## gaseous YF, name: yttrium monofluoride
binary-encounter-Bethe (BEB) theory on G0W0 levels//ωB97X-D3(BJ) results
remark: not checked against measurements
rate coefficient for ionization by electron impact (Maxwell–Boltzmann distribution, k_BT_e = 2 eV): 2.4e-15 m³/s
rate coefficient for ionization by electron impact (Maxwell–Boltzmann distribution, k_BT_e = 3 eV): 9.3e-15 m³/s
rate coefficient for ionization by electron impact (Maxwell–Boltzmann distribution, k_BT_e = 5 eV): 3.1e-14 m³/s
rate coefficient for ionization by electron impact (Maxwell–Boltzmann distribution, k_BT_e = 10 eV): 8.8e-14 m³/s

## HCOOH* → COOH* + H* on Rh(211) already carrying 9.4 × 10¹⁴ CO/cm², 1.07 nm² cell
r2SCAN+rVV10//rev-vdW-DF2 results
remark: the same calculation in rev-vdW-DF2 missed its lab check on clean surfaces' barriers; the barrier may be too high, as the path starts above the reactants' lowest state; any barrier to entering the layer is left out; the slab's lower magnetic state isn't used
TS energy vs. gas-phase reactant: -0.05 eV